Simulation summary

| compound | space group | case | method | remark | result | expt. |
|---|---|---|---|---|---|---|
| SrFe2P4O14 | P-1 | -3% biaxial strain in the (001) plane | GGA-PBEsol | not the ground state | largest spin moment on one atom 4.078 μB; energy relative to the unstrained cell 10.63 meV/atom; mean in-plane stress, positive in tension -4.307 GPa | - |
| RhFeNaF₆ | P4₂nm | - | r²SCAN | - | largest spin moment on one atom 3.740 μB | - |
| VPbO₃ | P4mm | ferromagnetic order | DFT-LDA | - | largest spin moment on one atom 1.074 μB | - |
| Cd₃V₄LiO₁₂ | R3̄ | - | PBE+U | - | largest spin moment on one atom 1.030 μB | - |
| CaFe2O4-type Co₂CaO₄ | - | - | r²SCAN | - | largest spin moment on one atom 0.000 μB | - |
| MnK₆O₄ | P6₃mc | - | r²SCAN | - | largest spin moment on one atom 3.766 μB | - |
| sodium ferrite (NaFeO₂) | C2/m | +1.5% (001) biaxial strain, out-of-plane dimension fixed | GGA-PBE | - | largest spin moment on one atom 3.820 μB; energy relative to the unstrained cell 4.167 meV/atom; mean in-plane stress, positive in tension 4.340 GPa | unstrained NaFeO2 (β, Pna21): ordered moment = 4.2 μB (for Fe, 290 K) |
| Cu₉NiBaP₄ | C2/m | - | GGA-PBE | - | largest spin moment on one atom 0.000 μB | - |
| Cr₂Ca₄O₇ | Cmce | - | PBE+U | - | largest spin moment on one atom 2.900 μB | - |
| NiClI | R3m | pressure: 2 GPa | r²SCAN | - | largest spin moment on one atom 1.474 μB | - |
| MoHfEuKO₆ | F4̄3m | - | HSE | doubtful | largest spin moment on one atom 6.856 μB | - |
| rhodochrosite (manganese carbonate) | R3̄c | - | DFT-LDA | - | largest spin moment on one atom 4.390 μB | ordered moment = 5 μB (calcite, for Mn) |
| Ni₂CuI₆ | - | two-dimensional crystal | r²SCAN | - | largest spin moment on one atom 1.383 μB | - |
| VSn₁₁O₂₄ | Pmm2 | - | r²SCAN | - | largest spin moment on one atom 0.311 μB | - |
| FeMgF₄ | Cmmm | -2.25% uniaxial deformation along [001], cell otherwise fixed | rSCAN | - | largest spin moment on one atom 3.725 μB; uniaxial stress, positive in tension -4.017 GPa | - |
| Fe₂CuS₄ | Fd3̄m | pressure: 1.5 GPa | GGA-PBEsol | doubtful: two programs disagree under PBEsol | largest spin moment on one atom 0.985 μB | - |
| Sn₄Fe₄Ta₅ | I4/m | - | GGA-PBE | - | largest spin moment on one atom 2.310 μB | - |
| siderite (FeCO3) | R-3c | on the lattice of MnCO3 | r²SCAN | - | largest spin moment on one atom 3.680 μB | unstrained FeCO3 (calcite type, R-3c): ordered moment = 5 μB (for Fe, neutron diffraction) |
| Ti₂SnMnO₆ | R3 | - | SCAN | - | largest spin moment on one atom 4.499 μB | - |
| NiRhCo₂P₂ | P6̄2m | - | GGA-PBE | - | largest spin moment on one atom 0.452 μB | - |
| MnMgTe₂ | P3m1 | - | PBE0 | not the ground state | largest spin moment on one atom 4.492 μB | - |
| In₃Hg₂AuEu | Pmmn | - | PBE+U | - | largest spin moment on one atom 6.760 μB | - |
| Pb5ZrV4O15 | Pmm2 | - | r²SCAN | - | largest spin moment on one atom 1.010 μB | - |
| Ga₃FeY | P4/mmm | - | GGA-PBE | - | largest spin moment on one atom 1.800 μB | - |